First-principles data

With Kwant, on bands from r2SCAN with spin-orbit coupling, we obtain for ilmenite sodium bismuthate in R$\bar{3}$, no. 148 (donors: 10, acceptors: 10, bias: 0.3) (remark: for an indirect gap, without phonons) a reverse tunneling current at V$_R$ = 0.3 V of -0.7 log₁₀ of A/cm². With Kwant, on bands from HSE06 with spin-orbit coupling, we obtain for InZnAsSe in Pmn2$_1$, no. 31 (donors: 5, acceptors: 5, bias: 0.3) a reverse tunneling current at V$_R$ = 0.3 V of 5.73 log₁₀ of A/cm², a zero-bias tunnelling resistance-area product R$_{0A}$ of -5.6 log₁₀ of Ω cm² and a peak tunnelling current density under forward bias of 4.1 log₁₀ of A/cm². Calculations on GaMg$_2$SbN$_4$ in Pc, no. 7 (donors: 5, acceptors: 5, bias: 0.3) with Kwant, on bands from HSE06 with spin-orbit coupling yield a reverse tunneling current at V$_R$ = 0.3 V of -2.1 log₁₀ of A/cm², a zero-bias tunnelling resistance-area product R$_{0A}$ of 3.2 log₁₀ of Ω cm² and a peak tunnelling current density under forward bias of -5 log₁₀ of A/cm². Calculations on ZnCa$_2$N$_2$ in I4/mmm, no. 139 with Kwant, on bands from HSE06 with spin-orbit coupling (remark: or less, for an indirect gap, without phonons) yield a reverse tunneling current at V$_R$ = 0.3 V of -6 log₁₀ of A/cm².